monoclinic HfO2 (space group P21/c), Mg on Hf's site next to Sn on Hf's site, charge -2
functional: r2SCAN meta-GGA
remark: such values missed their lab check
O 1s binding energy shift from the defect-free crystal in the initial-state approximation, for one atom 1.4 Å from the defect centre (lower value of 2 site types at this distance): -0.71 eV
O 1s BE(defective) − BE(pristine), initial state only, single atom, higher-valued of 2 kinds of site at 1.4 Å from the defect centre: -0.61 eV
initial-state O 1s core-level shift ΔEB with respect to the perfect crystal for the atom at 2.4 Å from the defect centre: -0.89 eV
initial-state O 1s core-level shift ΔEB with respect to the perfect crystal for the atom at 2.5 Å from the defect centre: -0.41 eV
O 1s binding energy shift from the defect-free crystal in the initial-state approximation, for one atom 2.9 Å from the defect centre (lower value of 2 site types at this distance): -0.82 eV
O 1s BE(defective) − BE(pristine), initial state only, single atom, higher-valued of 2 kinds of site at 2.9 Å from the defect centre: -0.16 eV